Simulation summary

Within r2SCAN with spin–orbit coupling, Mn3Ni2Si [No. 227] is found to have an anisotropy constant K of -0.048 MJ/m³ and a magnetocrystalline anisotropy (MCA) of -0.0077 meV per magnetic atom.

K2NaNiF6 [I4/mmm] was studied in r2SCAN+U, where its DOS effective mass md* of the conduction band equals 4.7 m0, its conduction band effective density of states Nc at 300 K equals 2.6e+20 cm^-3, its mdh* equals 6.1 m0 and its effective valence band density of states (300 K) equals 3.8e+20 cm^-3.

Ge_Sb in AgSbF6 [No. 206] (defect formation energy minimized over growth conditions) was studied in r2SCAN with HSE06 band edges (remark: further charges may be stable), where its formation energy in the 0 charge state with the Fermi level at the valence band maximum equals 0.05 eV.

Within r2SCAN with spin–orbit coupling, CuGeON [Pmc21] (remark: The undoped crystal's own electrons and holes change the coefficient by 10 μV/K or more up to 10¹⁸ per cm³ at 900 K, and the second set's often at heavier doping and lower temperature too. Those values hang on the gap, and on giving electrons and holes the same relaxation time. r2SCAN usually makes a gap too narrow. HSE06 gives these bands a gap of 2.30 eV) is found to have a Seebeck coefficient along c at zero doping and T = 600 K of -64 μV K⁻¹.

Mn_Ge in BeCdGe2P4 [No. 82] (defect at 2d (0, 0.5, 0.75), synthesis conditions under which it forms most readily) was studied in r2SCAN with HSE06 band edges, where its formation energy in the +1 charge state with the Fermi level at the valence band maximum equals 0.95 eV and its formation energy in the 0 charge state with the Fermi level at the valence band maximum equals 0.97 eV.

Within r2SCAN+rVV10, Ia-3 Lu2O3(100) deposited on P41212 SiO2(001) is found to have an interfacial work of separation of 2.15 J/m^2 and a potential step due to the interface dipole of -1.86 eV.

Electrons in NbNiB2 [Pnma] was studied in r2SCAN with spin–orbit coupling (remark: The undoped crystal's own electrons and holes change the coefficient by 10 μV/K or more up to 10²¹ per cm³ at 300 K, up to 10²¹ at 600 K and up to 10²¹ at 900 K, and the second set's often at heavier doping and lower temperature too. Those values hang on the overlap, and on giving electrons and holes the same relaxation time. r2SCAN can close a real gap), where its maximum PF/τ at 900 K equals 1.5 ×10¹⁰ W/(m K² s).

Within r²SCAN, Hf6MnSe2 [No. 189] is found to have a Curie point of 303 K.

LaMnN2 [No. 5] was studied in HSE, where its theoretical bandgap equals 0.8 eV.

Within r2SCAN with spin–orbit coupling, CaCo2As2 [No. 139] is found to have an anisotropy constant K of -0.30 MJ/m³ and a magnetocrystalline anisotropy (MCA) of -0.077 meV per magnetic atom.

Within DD-RSH-CAM, O_As in boron subarsenide (B6As) is found to have a (+/0) level relative to the valence band maximum of 0.71 eV, a (+/0) level's depth below the conduction band minimum of 2.84 eV, a (0/-) level relative to the valence band maximum of 2.36 eV and a (0/-) level's depth below the conduction band minimum of 1.18 eV.

ZrTiNb [No. 24] was studied in r²SCAN, where its zirconium 4d occupation number per atom equals 3.0, its occupied Zr 4d band centre relative to EF equals -1.10 eV, its titanium 3d occupation number per atom equals 2.8, its occupied Ti 3d band centre relative to EF equals -1.07 eV, its niobium 4d occupation number per atom equals 4.5 and its occupied Nb 4d band centre relative to EF equals -1.53 eV.

Within r2SCAN with spin–orbit coupling, FeB-type MnB [No. 62] is found to have an anisotropy constant K of 0.15 MJ/m³, a magnetocrystalline anisotropy (MCA) of 0.016 meV per magnetic atom, an anisotropy field Ba of 0.26 T, a magnetic hardness parameter √(K/(μ₀M_s²)) of 0.30 and an upper bound on (BH)_max of 251 kJ/m³.

Within r2SCAN with HSE06 band edges, Zn_i in ordered Mg0.125Zn0.875O [No. 8] (defect formation energy minimized over growth conditions) (remark: further charges may be stable) is found to have a formation energy in the +1 charge state with the Fermi level at the valence band maximum of 0.75 eV.

Within r2SCAN+rVV10, the Pb(111)–MgWO4(010) (wolframite structure) interface is found to have an interface distance d_int of 2.94 Å.

Mg4P6ON12 [No. 217] (at T = 300 K) was studied in r²SCAN, where its lattice heat conductivity equals 39 W m-1 K-1, its lattice thermal conductivity of a polycrystal with 100 nm grains equals 14 W m-1 K-1 and its thermal diffusivity α (lattice only) equals 19 mm²/s.